| Crystal | Case | Functional | Remark | Segregation energy from the same sort of site in bulk NiSi (negative if bound) (most stable site) [eV] |
|---|---|---|---|---|
| substitutional Cl (Si site) at the (111) twin boundary of NiSi in the MnP structure | 0.88 solutes per nm² of boundary | RPBE | not checked against measurements | -0.60 |